We ran r2SCAN meta-GGA on Li2LaAlO4 (space group I-42m) and found that its a-axis length is 5.196 Å and its c is 6.658 Å.
When a tin-for-indium substitution in InGeTe (space group R-3m, rhombohedral) (1 in every 8 substituted) is calculated with r2SCAN+D3(BJ) (remark: doubtful), the c is 36.70 Å.
We ran r2SCAN meta-GGA on K2NaLi3Ni2O4 (space group C222) and found that its net magnetization is 0.17 μB per atom.
We ran r2SCAN meta-GGA on SrRuAlO6 (space group P312, trigonal) and found that its formation enthalpy is -2.03 eV per atom.
When Si substituting for Ga (7-fold site) in Ba4Ga2O (space group P21/m) (1 in 8) is calculated with MS-PBEl, the average DOS within approximately ±0.4 eV of the Fermi level is 0.706 states/eV per atom.
When the (001) surface of CoNi2 (space group Immm) (3.7 Å film) is calculated with HISS (remark: doubtful: the cells may be in different spin or electronic states, so their differences needn't come from the stated change), the net magnetization is 1.29 μB per atom.
When an atomically thin sheet of V2MnBr6 (space group C2/m, monoclinic) (1 monolayer) is calculated with rVV10 (remark: not the ground state), the average electron effective mass is 1.51 m₀.
We ran r2SCAN meta-GGA on Co2PtAl3 (space group P4/mmm, tetragonal) and found that its calculated bandgap energy is 0.00 eV.
We ran DFT (PBEsol) on a cobalt-for-nickel substitution in Rb2NiAs2 (space group C2/c, monoclinic) (1 in every 6 substituted) and found that its net magnetic moment of the simulation cell (spin only) is 1 μ_B and its largest single-site spin moment (m_max) is 0.836 μ_B.
When a MgCoAs(110) slab (space group Pnma, orthorhombic) (6.7 Å thick film) is calculated with r2SCAN+rVV10 (remark: doubtful), the net magnetization is 0.25 μB per atom.
We ran WC on Pb2Ta2O7 (space group C2/m, monoclinic) and found that its average electron effective mass is 0.99 m₀.
We ran r2SCAN meta-GGA on a tin-for-vanadium substitution in YVO4 (space group I4_1/amd, tetragonal) (1 in every 6 substituted) and found that its net magnetic moment of the simulation cell (spin only) is 1.001 μ_B and its largest single-site spin moment (m_max) is 0.129 μ_B.
When Si substituting for Ge in ScZn2Ge (space group P4/mmm) (1 in 8) is calculated with DFT (PBEsol), the average DOS within approximately ±0.4 eV of the Fermi level is 0.299 states/eV per atom.
We ran PBEsol+D3(BJ) on Sr substituting for Rb in Rb2LiInF6 (space group Fm-3m) (1 in 8) (remark: doubtful: it includes the strain energy of another functional's geometry) and found that its substitutional energy is -0.61 eV.
We ran HISS on a CrB-type ScGa(100) slab (4.0 Å thick film) and found that its WF is 3.22 eV.
When a BaCoSi2(100) slab (space group Pmmn, orthorhombic) (7.7 Å thick film) is calculated with r2SCAN meta-GGA, the surface energy is 1.08 J/m².
We ran r2SCAN meta-GGA on In6P2As3Sb (space group Pmm2) and found that its formation enthalpy is -0.34 eV per atom.
When a B19 TiAu(100) slab (4.6 Å thick film) is calculated with PBEsol+SOC, the WF is 4.44 eV.
We ran DFT (PBEsol) on a neutral Nb vacancy (site 1 of 3) in SrNb7O9 (space group P4/mmm) (34-atom cell, from the pure elements) and found that its E_f is 1.69 eV.
We ran DFT (PBEsol) on TiVO4 (space group P2_12_12_1, orthorhombic) and found that its volume is 10.3 Å3/atom.
We ran PET-MAD-S 1.6+D3(BJ) (machine-learned potential) on MgAg2SiTe2S2 (space group C2, monoclinic) and found that its Hill-averaged shear modulus GH is 14.70 GPa, its Hill Young's modulus EH is 40.22 GPa, its highest Gamma-point phonon wavenumber of the calculated cell is 485.1 cm⁻¹, its E_mix (ref. MgAg2SiTe4 and MgAg2SiS4, both I-42m) is 16.52 meV per atom, its νH is 0.368 and its isotropic aggregate VP is 3.827 km s⁻¹.
We ran DFT (PBEsol) on a (010) film of La2AgSi (about 9 Å thick (on the ordered crystal's own axes)) and found that its a-axis length is 6.186 Å, its lattice constant b is 8.311 Å, its mean nearest-neighbour distance is 2.877 Å and its separation of the outermost nuclei along the surface normal is 6.596 Å.
When a Ta3Te4(0001) slab (space group P6_3/m, hexagonal) (5.3 Å thick film) is calculated with DFT (PBEsol), the average DOS within approximately ±0.2 eV of the Fermi level is 0.763 states/eV per atom.
We ran HSE06 hybrid DFT on a neutral selenium monovacancy (site 1 of 3) in a sheet of ordered ZrSe1.5Te0.5 (36-atom simulation cell, with respect to the elemental phases) (remark: doubtful: it includes the strain energy of another functional's geometry) and found that its E_f is 3.30 eV.
When the (110) surface of Y3Pt2Ni (space group P4/mmm) (12.1 Å film) is calculated with DFT (PBEsol), the WF is 3.31 eV.
When the (100) surface of MgCd2O3 (space group Cmc21) (5.3 Å film) is calculated with r2SCAN meta-GGA, the ionisation energy is 5.69 eV.
When a neutral tin monovacancy in Pd2CuSn (space group P4/mmm, tetragonal) (supercell size: 32 atoms) is calculated with r2SCAN meta-GGA, the average DOS within approximately ±0.4 eV of the Fermi level is 0.378 states/eV per atom.
When the (010) surface of Cs2NaVO4 (space group P21/m) (15.3 Å film) is calculated with DFT (PBEsol), the ionisation energy is 5.26 eV.
When the (10-10) surface of Mo2C (space group P-31m) (18.0 Å film) is calculated with DFT (PBEsol), the average DOS within approximately ±0.2 eV of the Fermi level is 0.745 states/eV per atom.
When an atomically thin sheet of ScInS3 (space group Cmc2_1, orthorhombic) (N = 2 layers) is calculated with r2SCAN+rVV10 (remark: doubtful), the average electron effective mass is 0.80 m₀.
When TaVGa (space group Imma, orthorhombic) is calculated with r2SCAN+SOC, the volume is 15.1 Å3/atom.
When a selenium-for-carbon substitution in hexagonal WC (space group P-6m2, hexagonal) (1 in every 18 substituted) is calculated with PET-MAD-S 1.6 (machine-learned potential), the substitutional energy is 4.16 eV.